First-principles data

r²SCAN+rVV10 gives Co2MnSb (Fm-3m, No. 225) (in the Co2MnGa lattice) a DOS within ~0.2 eV of EF of 0.160 states/eV per atom, an average Fermi velocity of 9.556 10⁵ m/s, a spin polarisation near the Fermi level of 99.99 % and a highest spin magnetic moment among all atomic sites of 3.483 μ_B.